DFT (PBEsol) gives Sn₃SiGeC₃ (P3m1, No. 156) (remark: doubtful: the cell and its end members may not have kept one structure) a mixing enthalpy with respect to P3m1 Sn₃SiGe₄ and P3m1 Sn₃SiC₄ of -170.5 meV/atom.